Computed values

Compound, Space group, Case, Functional, Energy of a vacancy of the most electronegative element with the RPA's correction [eV]
B₁₆IrW₁₅, C2, neutral boron monovacancy, r2SCAN with the RPA's correction, -0.06
eta-Hf3N2, R-3m, neutral N vacancy, r2SCAN with the RPA's correction, 3.87
Ca₃Ga₃O₁₄Si₂Ta, P321, neutral oxygen monovacancy, r2SCAN with the RPA's correction, 5.16
rock-salt NZr, -, neutral nitrogen monovacancy, r2SCAN with the RPA's correction, 3.55
OZn, -, neutral oxygen monovacancy, r2SCAN with the RPA's correction, 4.33
Cu₂GeMgSe₄, I4̄2m, neutral selenium monovacancy, r2SCAN+rVV10 with the RPA's correction, 2.42
rutile O₂Sn, P4₂/mnm, neutral oxygen monovacancy, r2SCAN with the RPA's correction, 4.90
B20 CoSi, P213, neutral Si vacancy, r2SCAN with the RPA's correction, 1.85
TiSnO4, Cmmm, neutral O vacancy, r2SCAN with the RPA's correction, 4.50
rock-salt NbC, Fm-3m, neutral C vacancy, r2SCAN with the RPA's correction, 0.40